DFT results

At the DFT-HSE06 level, a neutral tellurium vacancy (VTe) (6-fold site) in a sheet of Bi2Te3 (35-atom simulation cell) shows an electron affinity χ of 4.2 eV.